Task: estimate the HISS result for an O dangling bond (backed by two Al) with Cl in place of the O near the interface of amorphous Al2O3 on monolayer MoS2 (2.0 Å into the amorphous Al2O3 from interface 2) (remark: one site in one model; not checked against measurements).
Answer: passivation reaction energy (negative if exothermic) exchanging atoms with Cl2 molecules and O2 molecules (Fermi level at mid-gap of monolayer MoS2) -0.47 eV